{"formula": "Zr3SSe5", "sg": "P31m", "case": "sheet, 2 layers", "xc": "HSE06+D3", "electron affinity (EA) [eV]": 5.07}
{"formula": "(1 0 0)-oriented LaRhNiSnSb surface", "sg": "P4/nmm, No. 129", "case": "6.6 Å film", "xc": "HSE12s+SOC", "remark": "doubtful: it includes the strain energy of another functional's geometry", "surface energy per unit area [J/m^2]": 1.18}
{"formula": "(1 1 0)-oriented Fe5Co3PdNi surface", "sg": "P4mm, No. 99", "case": "7.6 Å film", "xc": "HSE", "calculated VBM–CBM gap [eV]": 0.00}
{"formula": "Zr2I5Br", "sg": "Amm2, No. 38", "xc": "r2SCAN+D3(BJ)", "a [Å]": 6.530, "unit-cell parameter b [Å]": 12.78, "cell parameter along the c axis [Å]": 7.225, "density [g/cm3]": 4.939, "avg. NN distance r_NN [Å]": 2.832, "average distance from Zr to its 8 nearest neighbors [Å]": 2.975}
{"formula": "Cd3Hg2Te5", "sg": "Imm2", "xc": "HSE", "a [Å]": 4.648, "unit-cell parameter b [Å]": 23.20, "cell parameter along the c axis [Å]": 6.556, "density [g/cm3]": 6.466, "avg. NN distance r_NN [Å]": 2.841, "shortest interatomic distance d_min [Å]": 2.839}
{"formula": "SnGeTe2", "sg": "Cm", "case": "(010) surface, 10.7 Å film", "xc": "optB86b-vdW", "E_vac − E_VBM [eV]": 4.68}
{"formula": "MnCo2Sn", "sg": "Fm-3m", "xc": "optPBE-vdW", "D(E) averaged from about 0.4 eV below to about 0.4 eV above E_F [states/eV per atom]": 0.423, "largest atomic spin magnetic moment [Bohr magnetons]": 3.122, "lab value": "ordered moment = 3.6 μB (L2_1, for Mn)"}
{"formula": "ScTi2Zn6", "sg": "P6/mmm", "case": "(10-10) surface, 12.7 Å film", "xc": "HSE", "D(E) averaged from about 0.2 eV below to about 0.2 eV above E_F [states/eV per atom]": 0.678}
{"formula": "(1 0 0)-oriented AgNbSe3 surface", "sg": "Cmcm, No. 63", "case": "6.9 Å film", "xc": "GAM", "E_vac − E_VBM [eV]": 5.25}
{"formula": "LaRhPdGa2", "sg": "P4/nmm, No. 129", "xc": "HSE", "D(E) averaged from about 0.2 eV below to about 0.2 eV above E_F [states/eV per atom]": 0.415}
{"formula": "Sc2HfIn3", "sg": "P4/mmm, No. 123", "case": "neutral vacancy on the indium sublattice (V_In) (next to 4 In and 8 Sc), 24-atom cell, from the pure elements", "xc": "GGA-PBEsol", "defect formation energy [eV]": 2.28}
{"formula": "MgNi5", "sg": "Cmmm, No. 65", "xc": "EAM (force field)", "min. optical phonon freq. at Γ (imag. as negative) [cm-1]": 58.11}
{"formula": "Al2GaB3N6", "sg": "P31m", "case": "neutral Ga-on-Al antisite, 36-atom cell, from the pure elements", "xc": "r²SCAN", "defect formation energy [eV]": 2.24}
{"formula": "Sc3Bi2Te", "sg": "C2/c, No. 15", "xc": "MACE-MPA-0 (machine-learned potential)", "formation energy [eV atom⁻¹]": -0.85}
{"formula": "Rb2AgBiCl6 (rubidium silver bismuth chloride)", "sg": "I4/m, No. 87", "case": "(1 0 0)-oriented surface, 14.6 Å film", "xc": "LDA", "remark": "doubtful: it includes the strain energy of another functional's geometry", "surface energy per unit area [J/m^2]": 0.29}
{"formula": "Pd6SnBi2", "sg": "Cm, No. 8", "case": "germanium incorporated on the tin sublattice (Ge_Sn), 1 in 4", "xc": "MACE-MPA-0 (machine-learned potential)", "substitutional energy [eV]": 0.63}